Calculated properties

CH3 on Si-precovered (13.4 nm⁻²) Ni-terminated δ-Ni2Si(100), b<a<c, in-plane cell area 1.05 nm² / optB88-vdW//rev-vdW-DF2 (remark: the same calculation in rev-vdW-DF2 missed its lab check on clean surfaces; the surface itself rearranges) / adsorption energy (negative if bound) -2.93 eV / change in adsorption energy from the clean surface (positive if weaker) -0.82 eV
reaction in water of the H2F3⁻ anion with the silicon nitride model compound Si(NHSiH3)2(NH2)-NHSiH3 to break the Si–N bond, 3 extra explicit H2O, [etchant] = 1 M, associative pathway / r2SCAN-D4/SMD//B3LYP-D4 (remark: this method missed its lab check) / Gibbs energy of the reactant complex relative to the separated reactants (25 °C) -12.6 kJ/mol / Gibbs energy of the first transition state relative to the separated reactants (Si-F forms, 25 °C) 17.6 kJ/mol / Gibbs energy of the first intermediate relative to the separated reactants (adduct, 25 °C) -49.9 kJ/mol / Gibbs energy of the second transition state relative to the separated reactants (2 H transfers, 25 °C) -24.7 kJ/mol / Gibbs energy of the second intermediate relative to the separated reactants (adduct, 25 °C) -34.0 kJ/mol / Gibbs energy of the third intermediate relative to the separated reactants (adduct, 25 °C) -33.8 kJ/mol
Ge(001)-(2×1)-H surface with the in-plane lattice strained −1.5% from its unstrained value, reaction H* + H* → H2(g) (recombinative desorption) at neighbouring atoms of two dimers in one row (Ge-H and Ge-H), A = 2.48 nm² per surface cell / HSE06-D3(BJ)//r2SCAN+rVV10 with a ωB97M-V cluster correction (remark: not checked against measurements) / reaction energy (to the separated products) 1.79 eV
the reaction CH3OH* → CH2OH* + H* on Mo(321) precovered with 6.3 I per nm², 1.11 nm² cell / harmonic transition-state theory on r2SCAN+rVV10//rev-vdW-DF2 (remark: the same calculation in rev-vdW-DF2 missed its lab check on clean surfaces' barriers; the layer rearranges into a higher form than its reference, and a lower one may exist) / log10 of the forward rate constant in s⁻¹ (200 °C) 2.2 / log10 of the forward rate constant in s⁻¹ (300 °C) 4.0 / log10 of the forward rate constant in s⁻¹ (400 °C) 5.2 / log10 of the backward rate constant in s⁻¹ (300 °C, per site at unit coverages) 2.9 / log10 of the reaction probability per collision from the gas (300 °C, if the layer doesn't block it) -5.4
gaseous CrO2Et2, name: diethyldioxochromium / G0W0@ωB97X-D3(BJ)//ωB97X-D3(BJ) (remark: not checked against measurements) / binding energy of occupied level 7 (counted from the highest, with levels of like energy grouped) 13.1 eV / binding energy of occupied level 8 (counted from the highest, with levels of like energy grouped) 13.1 eV / binding energy of occupied level 9 (counted from the highest, with levels of like energy grouped) 13.4 eV / binding energy of occupied level 10 (counted from the highest, with levels of like energy grouped) 13.7 eV / binding energy of occupied level 11 (counted from the highest, with levels of like energy grouped) 13.8 eV / binding energy of occupied level 12 (counted from the highest, with levels of like energy grouped) 14.1 eV
second transition state in the aqueous cleavage of the Hf-O bond of Hf(OSiH3)2(OH)-OSiH3 (a cluster model of a silicate of Hf) by HF2⁻, 3 further explicit waters, etchant at 1 mol/L, a path on which the metal first binds the new group; at this point: Hf-F forms / ωB97M-V/SMD//B3LYP-D4 / Hf-O Wiberg bond order (bond to the leaving group) 0.75 / intrinsic atomic orbital charge on the central Hf 1.72 e / intrinsic atomic orbital charge on the leaving O -0.95 e / Hf-F Wiberg bond order (forming bond) 0.13
wurtzite aluminum nitride (P63mc, hexagonal), oxygen–titanium defect pair (O_N–Ti_Al), charge -1, spin 3/2, about C1 symmetry, nucleus: Al with 4 N at 1.87 to 1.90 Å, 5.3 Å from the atom with the most spin / r2SCAN on HSE06 geometries (remark: the isotropic part lacks core polarization) / isotropic ²⁷Al hyperfine coupling a 8.75 MHz / axial ²⁷Al hyperfine coupling b (A∥ = a + 2b) 0.53 MHz
hydroxylated α-cristobalite SiO2(101) (single silanols, 4.9 OH/nm²), gain peak (mostly the O-H stretch of OH bonded to Si) in the infrared difference spectrum (after less before, reacting groups only, field normal to the surface, 20 cm-1 line width) of the step O-HfBr3* + H2O → O-HfBr2(OH)* + HBr (earlier: HfBr4 binds at O-H and loses Br as HBr), in-plane cell area of 1.6 nm² / r2SCAN+rVV10 (remark: such values missed their lab check in r2SCAN+rVV10; the product may have lower forms) / harmonic wavenumber 3794 cm-1
the reaction TaBr5* → TaBr4* + Br* on Si-terminated TaSi2(10-12) precovered with 3.9 N(CH3)2 per nm², 1.53 nm² cell / harmonic transition-state theory on rev-vdW-DF2 (remark: this method missed its lab check on clean surfaces' barriers; it may split as it lands; the surface itself rearranges; may be too fast, as any rise to the separated fragments isn't counted) / log10 of the forward rate constant in s⁻¹ (200 °C) 6.0 / log10 of the forward rate constant in s⁻¹ (300 °C) 7.2 / log10 of the forward rate constant in s⁻¹ (400 °C) 8.0
cubic osmium monosilicide (Pm-3m, cubic), randomly distributed Os_Si substitutional defects, starting from ferromagnetic order, with defects on 12% of silicon positions, or 6.1 out of 100 sites in the crystal / r2SCAN on PBEsol geometries (remark: this functional tends to overestimate metals' moments; relaxed without spin) / density of states at the Fermi level 0.27 states/(eV atom)
non-crystalline Ga-Zn oxide of metal composition Ga:Zn = 5:1, O atom (bonded to 2 Ga and 1 Zn at 1.79 to 1.97 Å) (the lower in coupling of 2 such), no defects, quench #3 / HSE06 on r2SCAN geometries (remark: such values missed their lab check; a learned potential made the glass) / quadrupole coupling C_Q of ¹⁷O 4.93 MHz
bare hexagonal La2O3(0001), band of the Hf-O stretch of O bonded to Hf and three La (mixed with the La-O stretch of O bonded to Hf and three La; Hf-O stretch of O bonded to Hf and two La; one mode per cell) at the reacting site after the step HfCl4 → HfCl3* + Cl*, in-plane cell area of 1.2 nm² / PBEsol (remark: such values missed their lab check in r2SCAN+rVV10; other bonds also changed, which the equation doesn't show; the product may have lower forms) / harmonic wavenumber 568 cm-1